Computed values

With PBE0-D3(BJ), we obtain for gaseous GaCl2(O2CH) a dipole moment of 2.58 D, an E(HOMO) of -9.33 eV, a calculated HOMO-LUMO separation of 7.97 eV, a zero-point vibrational energy (ZPVE) of 71.2 kJ/mol, a standard-state entropy at 298 K of 361 J/(mol K) and a calculated harmonic wavenumber of the strongest IR absorption band of 1610 cm⁻¹. Calculations on gaseous pyrrole with ωB97M-V without VV10//ωB97X-D3(BJ) yield a dipole moment of 1.87 D and an average static electronic dipole polarizability of 8.05 Å³. Calculations on gaseous Si(GeH3)F3 (name: trifluoro(germyl)silane) with ωB97M-V without VV10//ωB97X-D3(BJ) yield a dipole moment of 2.07 D. Calculations on gaseous Sc(acac)3 (from the crystal with space group Pbca, 8 formula units per primitive cell, hypothetical packing copied from the V analogue) with rev-vdW-DF2 yield a dipole moment of 0.01 D, a smallest harmonic vibrational wavenumber ν̃_min of 10 cm⁻¹ and an average scandium–oxygen bond length of 2.100 Å. With PBE0-D3(BJ), we obtain for gaseous SnF2Cl2 a dipole moment of 1.52 D, an E(HOMO) of -10.22 eV, a calculated HOMO-LUMO separation of 6.94 eV, a zero-point vibrational energy (ZPVE) of 16.9 kJ/mol, a standard-state entropy at 298 K of 360 J/(mol K) and a calculated harmonic wavenumber of the strongest IR absorption band of 661 cm⁻¹. Calculations on gaseous Ni(mmp)2 (mmp: 1-methoxy-2-methyl-2-propoxo) with PBE0-D3(BJ) yield a dipole moment of 0.01 D, an E(HOMO) of -6.21 eV, a calculated HOMO-LUMO separation of 5.06 eV, a zero-point vibrational energy (ZPVE) of 836.9 kJ/mol, a standard-state entropy at 298 K of 584 J/(mol K) and a calculated harmonic wavenumber of the strongest IR absorption band of 1002 cm⁻¹. Calculations on a neutral Y atom interacting with a neutral Cd atom in vacuum (positive sign corresponds to δ+ on Cd, lowest electronic state obtained) with scalar-relativistic r2SCAN yield a dipole moment function μ(R) at R = 1.3 Å of -6.56 D, a dipole moment function μ(R) at R = 1.4 Å of -6.67 D, a dipole moment function μ(R) at R = 1.5 Å of -6.62 D, a dipole moment function μ(R) at R = 1.6 Å of -3.17 D, a dipole moment function μ(R) at R = 1.8 Å of -2.76 D and a dipole moment function μ(R) at R = 2 Å of -2.35 D. Calculations on a neutral Kr atom interacting with a neutral Sb atom in vacuum (positive sign corresponds to δ+ on Sb, lowest electronic state obtained) with scalar-relativistic r2SCAN yield a dipole moment function μ(R) at R = 1.3 Å of -4.65 D, a dipole moment function μ(R) at R = 1.4 Å of -4.75 D, a dipole moment function μ(R) at R = 1.5 Å of -4.76 D, a dipole moment function μ(R) at R = 1.6 Å of -4.70 D, a dipole moment function μ(R) at R = 1.8 Å of -4.43 D and a dipole moment function μ(R) at R = 2 Å of -4.02 D. Calculations on gaseous Ti(iBu)4 with PBE0-D3(BJ) yield a dipole moment of 0.16 D, an E(HOMO) of -6.85 eV, a calculated HOMO-LUMO separation of 5.74 eV, a zero-point vibrational energy (ZPVE) of 1259.6 kJ/mol, a standard-state entropy at 298 K of 716 J/(mol K) and a calculated harmonic wavenumber of the strongest IR absorption band of 3114 cm⁻¹. Calculations on an isolated pair of neutral Ca and Ir atoms (lowest electronic state found, positive if the Ir end is positive) with scalar-relativistic r2SCAN yield a dipole moment function μ(R) at R = 1.3 Å of -3.94 D, a dipole moment function μ(R) at R = 1.4 Å of -4.57 D, a dipole moment function μ(R) at R = 1.5 Å of -5.05 D, a dipole moment function μ(R) at R = 1.6 Å of -5.42 D, a dipole moment function μ(R) at R = 1.8 Å of -6.02 D and a dipole moment function μ(R) at R = 2 Å of -6.13 D. Calculations on an isolated pair of neutral Ar and Sn atoms (lowest electronic state found, positive if the Sn end is positive) with scalar-relativistic r2SCAN yield a dipole moment function μ(R) at R = 2 Å of -3.70 D, a dipole moment function μ(R) at R = 2.2 Å of -3.01 D, a dipole moment function μ(R) at R = 2.4 Å of -2.36 D, a dipole moment function μ(R) at R = 2.6 Å of -1.80 D, a dipole moment function μ(R) at R = 2.8 Å of -1.34 D and a dipole moment function μ(R) at R = 3 Å of -0.98 D. Calculations on gaseous NbO(NH2)2 (name: diamidooxoniobium) with ωB97M-V without VV10//ωB97X-D3(BJ) yield a dipole moment of 3.76 D. Calculations on a neutral Ti atom interacting with a neutral V atom in vacuum (positive sign corresponds to δ+ on V, lowest electronic state obtained) with scalar-relativistic r2SCAN yield a dipole moment function μ(R) at R = 1.1 Å of 0.14 D, a dipole moment function μ(R) at R = 1.2 Å of -0.02 D, a dipole moment function μ(R) at R = 1.3 Å of -0.17 D, a dipole moment function μ(R) at R = 1.4 Å of -0.82 D, a dipole moment function μ(R) at R = 1.5 Å of -0.80 D and a dipole moment function μ(R) at R = 1.6 Å of -0.77 D. Calculations on gaseous [AlH2I]2 with PBE0-D3(BJ) yield a dipole moment of 0.01 D, an E(HOMO) of -7.89 eV, a calculated HOMO-LUMO separation of 6.49 eV, a zero-point vibrational energy (ZPVE) of 85.6 kJ/mol, a standard-state entropy at 298 K of 380 J/(mol K) and a calculated harmonic wavenumber of the strongest IR absorption band of 1454 cm⁻¹. With scalar-relativistic r2SCAN, we obtain for a neutral Kr atom interacting with a neutral Re atom in vacuum (positive sign corresponds to δ+ on Re, lowest electronic state obtained) a dipole moment function μ(R) at R = 0.35 Å of -2.23 D, a dipole moment function μ(R) at R = 0.4 Å of -0.73 D, a dipole moment function μ(R) at R = 0.45 Å of -0.10 D, a dipole moment function μ(R) at R = 0.5 Å of -3.19 D, a dipole moment function μ(R) at R = 0.6 Å of -2.90 D and a dipole moment function μ(R) at R = 0.7 Å of -2.38 D. Calculations on a neutral Na atom interacting with a neutral Ge atom in vacuum (positive sign corresponds to δ+ on Ge, lowest electronic state obtained) with scalar-relativistic r2SCAN yield a dipole moment function μ(R) at R = 1 Å of -4.31 D, a dipole moment function μ(R) at R = 1.1 Å of -4.48 D, a dipole moment function μ(R) at R = 1.2 Å of -4.60 D, a dipole moment function μ(R) at R = 1.3 Å of -1.18 D, a dipole moment function μ(R) at R = 1.4 Å of -1.64 D and a dipole moment function μ(R) at R = 1.5 Å of -2.23 D. Calculations on a neutral Kr atom interacting with a neutral Sr atom in vacuum (positive sign corresponds to δ+ on Sr, lowest electronic state obtained) with scalar-relativistic r2SCAN yield a dipole moment function μ(R) at R = 0.7 Å of 0.78 D, a dipole moment function μ(R) at R = 0.8 Å of 0.75 D, a dipole moment function μ(R) at R = 0.9 Å of 0.66 D, a dipole moment function μ(R) at R = 1 Å of -0.35 D, a dipole moment function μ(R) at R = 1.1 Å of -0.21 D and a dipole moment function μ(R) at R = 1.2 Å of -1.30 D. With PBE0-D3(BJ), we obtain for gaseous [GaMe2(OAc)]2 a dipole moment of 0.01 D, an E(HOMO) of -7.43 eV, a calculated HOMO-LUMO separation of 6.98 eV, a zero-point vibrational energy (ZPVE) of 653.2 kJ/mol, a standard-state entropy at 298 K of 654 J/(mol K) and a calculated harmonic wavenumber of the strongest IR absorption band of 1663 cm⁻¹. Calculations on gaseous Ru(PH3) (name: (phosphine)ruthenium) with ωB97M-V without VV10//ωB97X-D3(BJ) (remark: a species has a lower, rearranged form) yield a dipole moment of 0.65 D. Calculations on gaseous RuH(CH3)(CO)2 with ωB97X-D3(BJ) yield a dipole moment of 2.28 D. Calculations on gaseous HfMe4 with PBE0-D3(BJ) yield a dipole moment of 0.00 D, an E(HOMO) of -7.42 eV, a calculated HOMO-LUMO separation of 7.04 eV, a zero-point vibrational energy (ZPVE) of 354.0 kJ/mol, a standard-state entropy at 298 K of 434 J/(mol K) and a calculated harmonic wavenumber of the strongest IR absorption band of 539 cm⁻¹. With scalar-relativistic r2SCAN, we obtain for a neutral Tc atom interacting with a neutral Hg atom in vacuum (positive sign corresponds to δ+ on Hg, lowest electronic state obtained) a dipole moment function μ(R) at R = 1.5 Å of 0.20 D, a dipole moment function μ(R) at R = 1.6 Å of -1.04 D, a dipole moment function μ(R) at R = 1.8 Å of -1.93 D, a dipole moment function μ(R) at R = 2 Å of -0.30 D, a dipole moment function μ(R) at R = 2.2 Å of -0.27 D and a dipole moment function μ(R) at R = 2.4 Å of -0.22 D. With scalar-relativistic r2SCAN, we obtain for a neutral Mg atom interacting with a neutral La atom in vacuum (positive sign corresponds to δ+ on La, lowest electronic state obtained) a dipole moment function μ(R) at R = 2 Å of 4.54 D, a dipole moment function μ(R) at R = 2.2 Å of 4.46 D, a dipole moment function μ(R) at R = 2.4 Å of 2.51 D, a dipole moment function μ(R) at R = 2.6 Å of 1.32 D and a dipole moment function μ(R) at R = 2.8 Å of 1.04 D. Calculations on a neutral He atom interacting with a neutral Re atom in vacuum (positive sign corresponds to δ+ on Re, lowest electronic state obtained) with scalar-relativistic r2SCAN yield a dipole moment function μ(R) at R = 1.4 Å of -0.59 D, a dipole moment function μ(R) at R = 1.5 Å of -2.49 D, a dipole moment function μ(R) at R = 1.6 Å of -2.36 D, a dipole moment function μ(R) at R = 1.8 Å of -2.03 D, a dipole moment function μ(R) at R = 2 Å of -1.67 D and a dipole moment function μ(R) at R = 2.2 Å of -1.34 D.